Simulation summary

6-cation-layer (10-11) free-standing slab of La2O3 in the hexagonal P-3m1 phase, indexed on a 3.9 × 3.9 × 6.1 Å cell, 2×1 cell, with 5 H2O taken up on each face per 55 Å² cell / r²SCAN+rVV10 (remark: not checked against measurements) / mean cation–anion bond length in cation layer 1 (numbered from the surface, average of the two faces) 2.503 Å / mean cation–anion bond length in cation layer 2 (numbered from the surface, average of the two faces) 2.446 Å / mean cation–anion bond length in cation layer 3 (numbered from the surface, average of the two faces) 2.442 Å
a free-standing (111) film of 5 cation layers cut from non-polar orthorhombic (Pbcn) HfO2, indexed on a 4.9 × 5.7 × 5.2 Å cell, at -1.5% biaxial strain, bare / r²SCAN+rVV10 (remark: not checked against measurements; it may have no barrier to the lower form; only metastable) / average bond length in cation layer 1 from the surface with the higher vacuum level 2.072 Å / average bond length in cation layer 2 from the surface with the higher vacuum level 2.082 Å / average bond length in cation layer 3 from the surface with the higher vacuum level 2.089 Å / average bond length in cation layer 4 from the surface with the higher vacuum level 2.106 Å / average bond length in cation layer 5 from the surface with the higher vacuum level 2.091 Å